Simulation summary

compound, space group, method, remark, enthalpy of mixing ΔH_mix from the P-62m end members LaCO3F and YCO3F [meV atom⁻¹]
LaY2C3O9F3, Amm2, r²SCAN-L, doubtful: the cell and its end members may not have kept one structure, 8.198